Computed values

trigonal BaAs2O6 (P-31m), temperature: 300 by Boltzmann equation in r²SCAN -> r2SCAN BTE lattice thermal conductivity at room temperature, averaged over x, y and z 11.04 W/(m K), r2SCAN phonon thermal conductivity κph in the direction of poorest heat conduction at room temperature 5.33 W/(m K), κph anisotropy (most conductive over least conductive direction) at room temperature in r2SCAN 2.6, mode-averaged phonon linewidth normalized by frequency at room temperature with the r2SCAN meta-GGA 1.0 %, ratio of coherence conductivity κc to total lattice thermal conductivity κL at room temperature (BTE with the r2SCAN functional) 2.19 %
tetragonal Be4AlAsSe4 (I-4), temperature: 300, grain: 20 by Boltzmann equation in r²SCAN -> r2SCAN BTE lattice thermal conductivity at room temperature, averaged over x, y and z 40.59 W/(m K), 300 K lattice thermal conductivity (LTC) in the lowest-κ direction from r2SCAN Boltzmann transport calculations 39.85 W/(m K), r2SCAN Boltzmann-transport lattice thermal conductivity anisotropy (highest/lowest direction) at room temperature 1.06, average relative linewidth ⟨Γ/ω⟩ at room temperature from the r2SCAN phonon Boltzmann equation 0.45 %, ratio of coherence conductivity κc to total lattice thermal conductivity κL at room temperature (BTE with the r2SCAN functional) 0.28 %, r2SCAN orientationally averaged lattice thermal conductivity κ_lat for 20 nm grains at room temperature 6.9 W/(m K)
trigonal CdZnO2 (cadmium zinc oxide) (P3m1) by Boltzmann equation in r²SCAN -> r2SCAN BTE lattice thermal conductivity at room temperature, averaged over x, y and z 12.22 W/(m K), 300 K lattice thermal conductivity (LTC) in the lowest-κ direction from r2SCAN Boltzmann transport calculations 9.92 W/(m K), r2SCAN Boltzmann-transport lattice thermal conductivity anisotropy (highest/lowest direction) at room temperature 1.35, average relative linewidth ⟨Γ/ω⟩ at room temperature from the r2SCAN phonon Boltzmann equation 1.64 %, ratio of coherence conductivity κc to total lattice thermal conductivity κL at room temperature (BTE with the r2SCAN functional) 0.74 %
triclinic NbWReS6 (niobium tungsten rhenium sulfide) (P1), temperature: 300 by Boltzmann equation in r²SCAN+rVV10 (remark: relaxed again to a volume 8% larger than its try's) -> r2SCAN BTE lattice thermal conductivity at room temperature, averaged over x, y and z 54.24 W/(m K), mode-averaged phonon linewidth normalized by frequency at room temperature in r2SCAN with van der Waals corrections 0.2 %, ratio of coherence conductivity κc to total lattice thermal conductivity κL at room temperature (BTE with the r2SCAN functional) 0.14 %
tetragonal RhTaO4 (rhodium tantalum oxide) (I41md), temperature: 300 by Boltzmann equation in r²SCAN -> r2SCAN BTE lattice thermal conductivity at room temperature, averaged over x, y and z 15.19 W/(m K), 300 K lattice thermal conductivity (LTC) in the lowest-κ direction from r2SCAN Boltzmann transport calculations 15.04 W/(m K), r2SCAN Boltzmann-transport lattice thermal conductivity anisotropy (highest/lowest direction) at room temperature 1.03, average relative linewidth ⟨Γ/ω⟩ at room temperature from the r2SCAN phonon Boltzmann equation 1.01 %, ratio of coherence conductivity κc to total lattice thermal conductivity κL at room temperature (BTE with the r2SCAN functional) 2.48 %
zircon-type TaBO4, temperature: 300, grain: 1000 by Boltzmann equation in r²SCAN -> r2SCAN BTE lattice thermal conductivity at room temperature, averaged over x, y and z 46.10 W/(m K), 300 K lattice thermal conductivity (LTC) in the lowest-κ direction from r2SCAN Boltzmann transport calculations 43.13 W/(m K), r2SCAN Boltzmann-transport lattice thermal conductivity anisotropy (highest/lowest direction) at room temperature 1.21, average relative linewidth ⟨Γ/ω⟩ at room temperature from the r2SCAN phonon Boltzmann equation 0.65 %, ratio of coherence conductivity κc to total lattice thermal conductivity κL at room temperature (BTE with the r2SCAN functional) 0.98 %, r2SCAN-BTE mean phonon thermal conductivity κph at room temperature with 1000 nm grains 35.23 W/(m K)
tetragonal Zn3SiAs2Se2 (P-4m2), temperature: 300, grain: 20 by Boltzmann equation in r²SCAN -> r2SCAN BTE lattice thermal conductivity at room temperature, averaged over x, y and z 15.77 W/(m K), 300 K lattice thermal conductivity (LTC) in the lowest-κ direction from r2SCAN Boltzmann transport calculations 12.35 W/(m K), r2SCAN Boltzmann-transport lattice thermal conductivity anisotropy (highest/lowest direction) at room temperature 1.41, average relative linewidth ⟨Γ/ω⟩ at room temperature from the r2SCAN phonon Boltzmann equation 0.79 %, ratio of coherence conductivity κc to total lattice thermal conductivity κL at room temperature (BTE with the r2SCAN functional) 0.65 %, r2SCAN orientationally averaged lattice thermal conductivity κ_lat for 20 nm grains at room temperature 3.51 W/(m K)
tetragonal CuZnAuSiTe4 (I-4), temperature: 300 by Boltzmann equation in r²SCAN -> r2SCAN BTE lattice thermal conductivity at room temperature, averaged over x, y and z 1.04 W/(m K), 300 K lattice thermal conductivity (LTC) in the lowest-κ direction from r2SCAN Boltzmann transport calculations 0.84 W/(m K), r2SCAN Boltzmann-transport lattice thermal conductivity anisotropy (highest/lowest direction) at room temperature 1.36, average relative linewidth ⟨Γ/ω⟩ at room temperature from the r2SCAN phonon Boltzmann equation 4.20 %, ratio of coherence conductivity κc to total lattice thermal conductivity κL at room temperature (BTE with the r2SCAN functional) 8.45 %
MoSeS (P-3m1), temperature: 300 by Boltzmann equation in r²SCAN+rVV10 -> r2SCAN BTE lattice thermal conductivity at room temperature, averaged over x, y and z 45.87 W/(m K), 300 K lattice thermal conductivity (LTC) in the lowest-κ direction from r2SCAN Boltzmann transport calculations 1.11 W/(m K), r2SCAN+rVV10 anisotropy ratio (max/min) of the lattice thermal conductivity at room temperature 61.4, mode-averaged phonon linewidth normalized by frequency at room temperature in r2SCAN with van der Waals corrections 0.2 %, ratio of coherence conductivity κc to total lattice thermal conductivity κL at room temperature (BTE with the r2SCAN functional) 0.00 %
monoclinic AgInMo2O8 (silver indium molybdenum oxide) (P2/c), temperature: 300 by Boltzmann equation in r²SCAN -> r2SCAN BTE lattice thermal conductivity at room temperature, averaged over x, y and z 2.13 W/(m K), 300 K lattice thermal conductivity (LTC) in the lowest-κ direction from r2SCAN Boltzmann transport calculations 1.45 W/(m K), r2SCAN Boltzmann-transport lattice thermal conductivity anisotropy (highest/lowest direction) at room temperature 2.26, mode-averaged phonon linewidth normalized by frequency at room temperature with the r2SCAN meta-GGA 2.7 %, wave-like tunneling fraction of the lattice thermal conductivity at room temperature calculated with r2SCAN 19 %
WMo2S6 (Cmcm), temperature: 300 by Boltzmann equation in r²SCAN+rVV10 (remark: relaxed again to a volume 8% larger than its try's) -> r2SCAN BTE lattice thermal conductivity at room temperature, averaged over x, y and z 46.96 W/(m K), minimum over directions of the lattice thermal conductivity (LTC) at room temperature using r²SCAN with a dispersion correction 3.35 W/(m K), r2SCAN Boltzmann-transport lattice thermal conductivity anisotropy (highest/lowest direction) at room temperature 20.85, mode-averaged phonon linewidth normalized by frequency at room temperature in r2SCAN with van der Waals corrections 0.2 %, ratio of coherence conductivity κc to total lattice thermal conductivity κL at room temperature (BTE with the r2SCAN functional) 0.22 %
monoclinic CeHfO4 (cerium hafnium oxide) (P2/c), temperature: 300 by Boltzmann equation in r²SCAN -> r2SCAN BTE lattice thermal conductivity at room temperature, averaged over x, y and z 4.81 W/(m K), r2SCAN phonon thermal conductivity κph in the direction of poorest heat conduction at room temperature 4.00 W/(m K), r2SCAN Boltzmann-transport lattice thermal conductivity anisotropy (highest/lowest direction) at room temperature 1.46, average relative linewidth ⟨Γ/ω⟩ at room temperature from the r2SCAN phonon Boltzmann equation 2.58 %, ratio of coherence conductivity κc to total lattice thermal conductivity κL at room temperature (BTE with the r2SCAN functional) 8.72 %
tetragonal MgCd2As2 (magnesium cadmium arsenide) (P42/nmc), temperature: 300 by Boltzmann equation in r²SCAN+rVV10 -> r2SCAN BTE lattice thermal conductivity at room temperature, averaged over x, y and z 1.12 W/(m K), 300 K lattice thermal conductivity (LTC) in the lowest-κ direction from r2SCAN Boltzmann transport calculations 1.12 W/(m K), r2SCAN Boltzmann-transport lattice thermal conductivity anisotropy (highest/lowest direction) at room temperature 1.01, mode-averaged phonon linewidth normalized by frequency at room temperature in r2SCAN with van der Waals corrections 3.5 %, relative coherence contribution to the lattice thermal conductivity at room temperature (dispersion-corrected r2SCAN) 21 %
tetragonal ZnSb2 (zinc antimonide) (P41212), temperature: 300 by Boltzmann equation in r²SCAN -> r2SCAN BTE lattice thermal conductivity at room temperature, averaged over x, y and z 6.44 W/(m K), 300 K lattice thermal conductivity (LTC) in the lowest-κ direction from r2SCAN Boltzmann transport calculations 5.16 W/(m K), r2SCAN Boltzmann-transport lattice thermal conductivity anisotropy (highest/lowest direction) at room temperature 1.37, average relative linewidth ⟨Γ/ω⟩ at room temperature from the r2SCAN phonon Boltzmann equation 0.77 %, ratio of coherence conductivity κc to total lattice thermal conductivity κL at room temperature (BTE with the r2SCAN functional) 1.51 %
orthorhombic AlAsO4 (Cmmm), temperature: 300 by Boltzmann equation in r²SCAN -> r2SCAN BTE lattice thermal conductivity at room temperature, averaged over x, y and z 49.52 W/(m K), 300 K lattice thermal conductivity (LTC) in the lowest-κ direction from r2SCAN Boltzmann transport calculations 27.01 W/(m K), r2SCAN Boltzmann-transport lattice thermal conductivity anisotropy (highest/lowest direction) at room temperature 2.52, average relative linewidth ⟨Γ/ω⟩ at room temperature from the r2SCAN phonon Boltzmann equation 0.79 %, ratio of coherence conductivity κc to total lattice thermal conductivity κL at room temperature (BTE with the r2SCAN functional) 0.69 %
ScSI (Pmmn), temperature: 300 by Boltzmann equation in r²SCAN+rVV10 -> r2SCAN BTE lattice thermal conductivity at room temperature, averaged over x, y and z 4.21 W/(m K), 300 K lattice thermal conductivity (LTC) in the lowest-κ direction from r2SCAN Boltzmann transport calculations 0.69 W/(m K), r2SCAN+rVV10 anisotropy ratio (max/min) of the lattice thermal conductivity at room temperature 9.9, mode-averaged phonon linewidth normalized by frequency at room temperature in r2SCAN with van der Waals corrections 1.9 %, ratio of coherence conductivity κc to total lattice thermal conductivity κL at room temperature (BTE with the r2SCAN functional) 3.00 %